Simulation summary

RPBE on rescaled r2SCAN geometries predicts that a free-standing 0.48 nm diameter [0001] nanowire of vanadium disilicide [P6222] (modeled as a periodic V3Si6 cell of 9 atoms) (remark: partly reconstructed from the ideal cut; functionals differ widely on its moments) has a DOS at EF of 0.506 states/(eV atom).

rev-vdW-DF2//PBE0-D3(BJ) predicts that the gas-phase reaction Al(CH3)I2 → AlI + CH3I (remark: the same calculation in ωB97M-V missed its lab check on main-group barriers) has a ΔH‡_298 (single step) of 329.9 kJ/mol.

r2SCAN gives a Zn atom (bonded to 4 O; to 5 O without the defect; 3.68 Å from the defect) at interstitial H (charge -1; as H on metal; nearest metals In at 1.8 Å, In at 2.2 Å, Ga at 2.9 Å, In at 3.0 Å and Zn at 3.7 Å) in amorphous indium gallium zinc oxide with an atomic ratio of In:Ga:Zn = 3:1:1 (remark: such values missed their lab check; a learned potential made the glass; usually not the lowest form at this charge; includes a lasting rearrangement of the glass) a ⁶⁷Zn quadrupole coupling constant (C_Q) of 48.2 MHz and a quadrupolar asymmetry parameter ηQ of 0.36.

r2SCAN + spin-orbit coupling + Boltzmann transport gives C49 HfSi2 [Cmcm] (remark: the same calculation in r2SCAN missed its lab check) an electrical resistivity due to phonon scattering at 673 K, current along a of 38.2 micro-ohm cm, a phonon-limited electrical resistivity along b at 673 K of 101 micro-ohm cm, a phonon-limited electrical resistivity along c at 673 K of 30.8 micro-ohm cm and an orientationally averaged phonon-limited resistivity at 673 K of 43.7 micro-ohm cm.

PBEsol gives nickel vacancy diffusion along the Σ3(112)[1-10] STGB in CsCl-structured NiAl (remark: not checked against measurements; may depend on the cell's width) a defect formation energy at the boundary minus that of the same defect in bulk NiAl of -0.01 eV.

rev-vdW-DF2 predicts that solid Zr(C14H18Si2)(NEt2)2 (C14H18Si2 has SMILES C[Si]1(C)c2ccc[c-]2[Si](C)(C)c2ccc[c-]21) (molecular crystal in the P21/c structure, primitive cell of 4 formula units) (remark: this method missed its lab check on differences between like compounds; this functional's sublimation energies depend on the pseudopotentials) has a sublimation energy excluding zero-point and thermal contributions of 147.4 kJ/mol, an enthalpy of sublimation at 298 K, estimated as the static sublimation energy minus 2RT of 142.5 kJ/mol, an intermolecular cohesive energy (molecules fixed in their crystal conformation) of 154.7 kJ/mol and a monomer relaxation energy E(optimized) − E(crystal geometry) of -7.2 kJ/mol.

r2SCAN-D4/SMD//B3LYP-D4 gives the aqueous cleavage of the Si-H bond of SiHF2-H by F⁻ (3 further explicit waters, etchant at 1 mol/L, associative path) (remark: this method missed its lab check) a ΔG‡ at 25 °C (maximum rise in G from the reactants or any prior minimum) of 70.9 kJ/mol and a lg(k/s⁻¹) per bond from Eyring theory at 25 °C and c(etchant) = 1 mol/L of 0.4.

r2SCAN gives an O vacancy in an Mo(110)–a-SiO2–Mo(110) sandwich containing 1.8 surplus O atoms per nm² (interface 2, 1.6 Å from the electrode's outermost plane, site bonded to 3 Mo and 1 Si, 8.9×10¹³ /cm²) (remark: one site in one model; only metastable here) a defect-to-electrode electron transfer (Bader charge analysis) of 0.44 and a minimum Mo–Mo separation across the vacancy of 2.56 angstrom.